First-principles data

With a mean-field microkinetic model on rev-vdW-DF2 (worse than guessing on published processes), we obtain for thermal atomic layer deposition of Rh on Rh(111) using [RhCl(PF3)2]2 and CH3CH(CH3)OH (doses: 10 Pa for 2 s then 100 Pa for 10 s, with 5 s purges) (remark: this model missed its lab check; by-products leave only because the model's crowding weakens their binding; unlimited, CVD-like growth from an endless supply of gas) a net Rh gain per ALD cycle at a substrate temperature of 400 °C of 1.1 atoms/nm².